DFT results

Ir(CH2CHCH) adsorbed on Ir(111)
functional: rev-vdW-DF2
d_min(Ir_ads-Ir_surf): 2.51 angstrom
nearest surface Ir distance from adsorbate C: 2.03 angstrom
longest intra-adsorbate Ir-C bond length: 2.28 angstrom
longest intra-adsorbate C-H bond length: 1.10 angstrom
r(C–C) within the adsorbate: 1.44 angstrom